Calculated properties

Si-I, $\mathrm{B_{Si}}$-$\mathrm{Al_{Si}}$ pair, charge -1, spin 1/2, about C3v symmetry, nucleus: Al with 1 B at 2.28 Å and 3 Si at 2.46 Å, part of the defect, 2.28 Å from the atom with the most spin; DD-PBE0 on HSE06 geometries (remark: probably depends on the cell's size); aluminum-27 nuclear quadrupole coupling eQV_zz/h: 2.16 MHz; net spin within the atom's Voronoi cell: 0.078 electrons
aqueous cleavage of the Si-Si bond of SiH3-SiH3 (a cluster model of silicon) by F⁻ with NH4⁺, associative reaction path, 1 M etchant as a preformed complex, 3 added explicit waters; ωB97M-V/SMD//B3LYP-D4 (remark: this method missed its lab check; no saddle was found, so a constrained structure stands in for it); ΔE‡_elec (separated reactants → TS2, Si–Si bond rupture): 40.6 kJ mol⁻¹; electronic energy of TS3 (Si–O bond formation) relative to separated reactants: 46.5 kJ mol⁻¹
reaction Co(CH3N(CH3)CH2CHN(CH3)CH3)Cl* → Co(CH3N(CH3)CH2CHN(CH3)CH3)* + Cl* on Co(0001); harmonic transition-state theory on r²SCAN+rVV10//rev-vdW-DF2 (remark: the same calculation in rev-vdW-DF2 missed its lab check on barriers; its magnetic state may differ from rev-vdW-DF2's); log10 of the rate constant of the forward reaction in s⁻¹ at 200 °C: 10.9; log10 of the rate constant of the forward reaction in s⁻¹ at 300 °C: 11.2; log10 of the rate constant of the forward reaction in s⁻¹ at 400 °C: 11.4; lg(k$_{rev}$/s⁻¹) at 300 °C, site-normalised, unit coverages: 10.1
zinc-blende InP, $\mathrm{Na_{In}}$, under the most favourable growth conditions for the dopant, Δμ_Na = -0.8 eV and Δμ_In = -0.5 eV relative to the elemental phases; r²SCAN+rVV10 with HSE06 band edges + a polaron self-interaction correction (remark: not checked against measurements); defect formation energy ΔH$_D$,q (q = -1, E$_F$ = E$_V$): 3.16 eV; formation energy for E$_F$ in the middle of the band gap: 2.46 eV